Computed values

tetragonal Mg4SrGe2 in P42/mnm, #136; r²SCAN; absorption of a small sphere in water (400 to 700 nm) 13 μm²/μm³; absorption of a small sphere in water (700 to 1350 nm) 4.1 μm²/μm³